Calculated properties

vdW-DF2 run on Al(NMe2)3 adsorbed on bare RuAl(110), adsorbed without dissociation, 1.00/nm² finished: d_min(Al_ads-Ru_surf) = 2.75 angstrom
rev-vdW-DF2 run on AlCl3(ads) on Ru(0001) (remark: some starts fell apart, so it may be short-lived) finished: d_min(Al–Ru), adsorbate Al to surface Ru = 2.49 angstrom, d_min(Cl–Ru), adsorbate Cl to surface Ru = 2.47 angstrom, longest aluminum-chlorine bond length in the adsorbate = 2.29 angstrom